Computed values

formula; case; theory; remark; result
AlN(10-10) surface with each top-layer Al capped by one NH2 and each top-layer N by one H; "band of the wag of NH2 bonded to Al (mixed with the torsion of NH2 bonded to Al; 5 modes per cell) at the reacting site before the step N-H* + HfCl4 → N-HfCl3* + HCl, in-plane cell area of 0.9 nm²"; r2SCAN+rVV10; not checked against measurements; infrared intensity (per cell, field normal to the surface) 0.2 km/mol
pristine Mo(110) slab; "band of the antisymmetric deformation of CH3 bonded to three Mo (mixed with the umbrella of CH3 bonded to three Mo; the lower in wavenumber of 2 such; one mode per cell) at the reacting site after the step GaMe3 → GaMe2* + Me*, in-plane cell area of 1.1 nm²"; r2SCAN+rVV10; "not checked against measurements; the product may have lower forms"; infrared intensity (per cell, field normal to the surface) 3.7 km/mol
hydroxylated (0001) surface of α-Al2O3 at a bridging OH coverage of 15.3 nm⁻²; "band of the C-C stretch of CH bonded to two C and Hf (mixed with the bend of CH bonded to two C and Hf; C-C stretch of CH3 bonded to C; the 4th highest in wavenumber of 4 such; one mode per cell) at the reacting site after the step O-H* + Hf(MeCp)2Me(OMe) → O-Hf(MeCp)2(OMe)* + CH4, in-plane cell area of 1.4 nm²"; DFT (PBEsol); "not checked against measurements; the product may have lower forms"; infrared intensity (per cell, field normal to the surface) 0.1 km/mol
Si(100)-(2×1) with 0.5 ML NH2 and 0.5 ML H (one of each on every dimer, NH2 all on one side of the row); "band of the antisymmetric C-H stretch of CH3 bonded to N (the higher in wavenumber of 2 such; 3 modes per cell) at the reacting site after the step N-H* + Hf(NEtMe)4 → N-Hf(NEtMe)3* + HNEtMe, in-plane cell area of 1.2 nm²"; DFT (PBEsol); "not checked against measurements; the product may have lower forms; rough, from few k-points"; infrared intensity (per cell, summed over both in-plane directions) 91 km/mol
(101)-oriented alpha-cristobalite SiO2 with 4.9 Q3 Si-OH surface sites per nm²; band of the umbrella of CH3 bonded to N (4 modes per cell) at the reacting site after the step O-SiMe3* + SiH(NMe2)3 → O-SiH(NMe2)2* + SiMe3(NMe2) (earlier: SiMe3(NMe2) binds at O-H and loses NMe2 as HNMe2), in-plane cell area of 1.6 nm²; rev-vdW-DF2; "not checked against measurements; the product may have lower forms"; infrared intensity (per cell, field normal to the surface) 1.3 km/mol
amorphous InGaZnO4 with a surface OH density of 6.9 nm⁻²; "band of the C-C stretch of CH3 bonded to C (mixed with the O-C stretch of CH bonded to two C and O; the lower in wavenumber of 2 such; one mode per cell) at the reacting site before the step O-AlMe(OiPr)* + H2O → O-Al(OH)(OiPr)* + CH4 (earlier: AlMe2(OiPr) monomer binds at O-H and loses Me as CH4), in-plane cell area of 1.2 nm²"; DFT (PBEsol); "not checked against measurements; one small patch, and a learned potential made the glass"; infrared intensity (per cell, field normal to the surface) 0.0 km/mol
β-Si3N4(0001) with 6.0 NH2/nm² and 6.0 NH/nm²; "band of the skeletal bend at C bonded to three C and Ru (mixed with the C-C stretch of CH2 bonded to two C; antisymmetric Ru-C stretch of CH bonded to two C and Ru; the lower in wavenumber of 2 such; one mode per cell) at the reacting site after the step N-H* + Ru(EtCp)(dmpd) → N-Ru(EtCp)* + Hdmpd (dmpd = 2,4-dimethylpentadienyl), in-plane cell area of 1.5 nm²"; DFT (PBEsol); "not checked against measurements; the product may have lower forms; rough, from few k-points"; infrared intensity (per cell, summed over both in-plane directions) 0.5 km/mol
(2×2)-O/Ru(0001), 0.25 ML in hcp hollow sites; "band of the antisymmetric deformation of CH3 bonded to three Ru (the lower in wavenumber of 2 such; one mode per cell) at the reacting site after the step AlMe3 → AlMe2* + Me*, in-plane cell area of 1.0 nm²"; r2SCAN+rVV10; "not checked against measurements; the product may have lower forms"; infrared intensity (per cell, field normal to the surface) 0.0 km/mol
otherwise clean Si0.25Ge0.75(001)-2×1; band of the Si-H stretch of SiH bonded to three Ge (one mode per cell) at the reacting site before the step H* + H* → H2(g) (at neighbouring atoms of two dimers in one row (Si-H and Si-H)), in-plane cell area of 2.5 nm²; rev-vdW-DF2; not checked against measurements; infrared intensity (per cell, field normal to the surface) 17 km/mol
W(110) bearing 0.5 ML O at threefold hollow sites in a (2×1) arrangement; "band of the Hf-Cl stretch of Cl bonded to Hf and W (mixed with the W-O stretch of O bonded to Hf and two W; one mode per cell) at the reacting site after the step HfCl4 → HfCl3* + Cl*, in-plane cell area of 1.1 nm²"; rev-vdW-DF2; "not checked against measurements; the product may have lower forms"; infrared intensity (per cell, field normal to the surface) 1.5 km/mol
hydroxylated (-111)-oriented monoclinic HfO2 surface with 2.3 × 10¹⁴ terminal and 2.3 × 10¹⁴ bridging OH per cm²; "band of the C-H stretch of CH3 bonded to C (mixed with the C-H stretch of CH2 bonded to C and Ga; one mode per cell) at the reacting site after the step O-H* + GaEt3 → O-GaEt2* + C2H6, in-plane cell area of 1.3 nm²"; DFT (PBEsol); "not checked against measurements; the product may have lower forms"; infrared intensity (per cell, field normal to the surface) 22 km/mol
clean Si0.5Ge0.5(001)-(2×1) surface; band of the umbrella of CH3 bonded to Si (one mode per cell) at the reacting site after the step SiH3CH3(g) → SiH2CH3* + H* (at the two atoms of one dimer (bare Si and bare Si)), in-plane cell area of 2.5 nm²; r2SCAN+rVV10; "not checked against measurements; the product may have lower forms"; infrared intensity (per cell, field normal to the surface) 0.6 km/mol
pristine Ir(111) slab; "band of the bend of CH bonded to two C and Ru (mixed with the C-C stretch of CH bonded to two C and Ru; the 3rd highest in wavenumber of 5 such; 5 modes per cell) at the reacting site after the step Ru(EtCp)2 → C14H17Ru* + H* (Ru(EtCp)2 dissociates at a C-H bond of an ethyl's CH3), in-plane cell area of 1.0 nm²"; r2SCAN+rVV10; "not checked against measurements; the product may have lower forms"; infrared intensity (per cell, field normal to the surface) 3.3 km/mol